Crystal, Space group, Case, Theory, Remark, Work function φ [eV]
HfSnSe2Te2(100) surface, C2/m, 12.5 Å thick layer, HSE06 hybrid DFT, doubtful: this k-mesh is coarse for a metal, 5.56
PtSn2(010) surface, P21/c, 13.1 Å thick layer, DFT (PBEsol), -, 4.26
NbW2Si6(110) surface, I4/mmm, 4.5 Å thick layer, r2SCAN meta-GGA, -, 4.32
AuInSb, P3m1, "(11-20) surface, 10.1 Å film", DFT (PBEsol), -, 4.49
Ti5IrGa2, I4/mmm, "(100) surface, 9.0 Å film", HSE06 hybrid DFT, -, 4.64
WRh(100) surface, Pmma, 13.2 Å thick layer, rev-vdW-DF2, -, 5.10
Pt2B(010) surface, Pnnm, 13.9 Å thick layer, DFT (PBEsol), -, 5.14
Ti4Nb3(101) surface, I4/mmm, 9.7 Å thick layer, OFR2, -, 3.58
V4C2PS, P-6m2, "(11-20) surface, 4.6 Å film", HSE06 hybrid DFT, -, 4.40
Ni2CuIn, I-4m2, "(100) surface, 9.3 Å film", TASK, -, 4.15
Sc2Pd2Ge3(110) surface, Cmcm, 7.8 Å thick layer, r2SCAN meta-GGA, -, 3.55
Ca3NiIn3Ge2, P-62m, "(10-10) surface, 18.9 Å film", HSE06 hybrid DFT, -, 3.30
Ti3In(110) surface, Fm-3m, 9.3 Å thick layer, v2-sregTM, "doubtful: the cells may differ in a second way, such as a distortion that only some of them made, so their differences needn't come from the stated change", 3.91
LaAu3Al3, -, "(100)-oriented slab, thickness: approx. 9 Å, indexing: ordered cell, substitution: In for outermost Al", HSE06 hybrid DFT, -, 4.10
CoPt2(001) surface, Cmcm, 3.8 Å thick layer, r2SCAN meta-GGA, -, 5.36
IrAg2CuAl4(11-20) surface, P3m1, 6.3 Å thick layer, DFT-LDA, "doubtful: the cells may differ in a second way, such as a distortion that only some of them made, so their differences needn't come from the stated change", 4.62
Sn5As4P, I4/mmm, "(100) surface, 4.0 Å film", DFT (PBEsol), -, 5.04
BaAuAl2Ge(100) surface, I4mm, 13.3 Å thick layer, SOGGA, -, 3.44
Ir3Zn(100) surface, Imm2, 6.8 Å thick layer, MGGAC, -, 4.67
RhPt4(10-11) surface, R-3m, 4.8 Å thick layer, r2SCAN+rVV10+SOC, -, 5.68
Ti2ZnN(001) surface, Cmcm, 4.1 Å thick layer, DFT (PBEsol), -, 3.72
RuIr(001) surface, Pmma, 9.4 Å thick layer, HISS, -, 5.34
Au8ZnAl2(001) surface, P-1, 6.6 Å thick layer, r2SCAN meta-GGA, -, 4.73
In2Se, -, "(001)-oriented slab, approximately 9 Å thick, with Li on the outermost In sites", HSE06 hybrid DFT, -, 2.52